PbTiS3 (Pm-3m) by revPBE → volume 22 Å³ per atom
AgLaO2 (R-3m, no. 166), pressure: 10 GPa by DFT-r2SCAN → volume 18 Å³ per atom
CoNaO6V2 (C2/m, no. 12) by PBE+U → volume 13 Å³ per atom
Cu5Sn2Te7 (C2, no. 5) by PET-OMat-S (machine-learned potential) → volume 29 Å³ per atom